r2SCAN+rVV10 gives a Co-for-Ga substitution (4-fold site) in monoclinic VGa4O8 [C2/m] (1/8 substitution) a substitution energy of 2.60 eV.
HSE06 predicts that a P-for-N substitution in monoclinic AgH3NBr [P21/m] (1/12 substitution) has a substitution energy of 1.32 eV.
SevenNet-0 (machine-learned potential) predicts that Co substituting for Pt in NbPtSi [Pnma] (1 in 8) has a substitution energy of 0.34 eV.
HSE06 gives a Fe-for-Ga substitution in tetragonal GaNi2O4 [I41/amd] (1/4 substitution) (remark: doubtful: it includes the strain energy of another functional's geometry) a substitution energy of 0.90 eV.
OFR2 gives a Ta-for-Mo substitution in hexagonal Co12Mo2WTi [P-6m2] (1/6 substitution) (remark: doubtful: it includes the strain energy of another functional's geometry) a substitution energy of -0.72 eV.
r2SCAN+D3(BJ) predicts that F substituting for O (3-fold site) in Sr2ScZrO6 [C2/m] (1 in 18) (remark: doubtful: it includes the strain energy of another functional's geometry) has a substitution energy of -3.77 eV.
PET-OMat-S (machine-learned potential) gives a Ga-for-Al substitution (site 2 of 3) in tetragonal Al5Ir4Ta [P4/mmm] (1/20 substitution) a substitution energy of 0.68 eV.
r2SCAN predicts that Bi substituting for Sb in YGa2Sb [P4/mmm] (1 in 8) has a substitution energy of 0.39 eV.
AM05 predicts that an Au-for-Ni substitution in orthorhombic Ni4YCaSi4 [Cmmm] (1/12 substitution) (remark: doubtful: it includes the strain energy of another functional's geometry) has a substitution energy of 0.67 eV.
r2SCAN+rVV10 predicts that a Pb-for-In substitution (site 3 of 3) in orthorhombic In3Sc4N7 [Imm2] (1/6 substitution) has a substitution energy of 2.72 eV.
HSE06 gives a Nb-for-Ti substitution in orthorhombic TiZr2GeO8 [C222] (1/4 substitution) (remark: doubtful: it includes the strain energy of another functional's geometry) a substitution energy of 2.22 eV.
HSE06 predicts that a Sn-for-Al substitution (next to 6 Al, 3 Ta and 3 Ti) in rhombohedral Al2Ta2Ti3C3 [R3m] (1/8 substitution) has a substitution energy of 0.28 eV.